DFT results

HfZrN2 (hafnium zirconium nitride) in R-3m
functional: r2SCAN meta-GGA
formation energy from the elements: -1.92 eV per atom

YThB5 (yttrium thorium boride) in P2_1/c
functional: r2SCAN meta-GGA
formation energy from the elements: -0.60 eV per atom

BaGeO2 in Pnma
functional: r2SCAN+rVV10
formation energy from the elements: -2.32 eV per atom

Sc3MgB4N2 in R-3m
functional: r2SCAN meta-GGA
formation energy from the elements: -1.16 eV per atom

Pd3BH in R3c
functional: r2SCAN meta-GGA
formation energy from the elements: -0.19 eV per atom

intermetallic La2Rh3Al9 in Cmcm
functional: r2SCAN meta-GGA
formation energy from the elements: -0.83 eV per atom

SrC6Cl in P-3m1
functional: r2SCAN meta-GGA
formation energy from the elements: -0.54 eV per atom

AlSiCN in Pmn21
functional: r2SCAN meta-GGA
formation energy from the elements: -0.91 eV per atom

Cs2NaCoPd3Te6 in R-3m
functional: r2SCAN meta-GGA
formation energy from the elements: -0.67 eV per atom

NOF in Pnma
functional: r2SCAN+rVV10
formation energy from the elements: -0.50 eV per atom

Li5B4 in P-3m1
functional: r2SCAN meta-GGA
formation energy from the elements: -0.17 eV per atom

YSeS in P2_1/c
functional: r2SCAN meta-GGA
formation energy from the elements: -1.87 eV per atom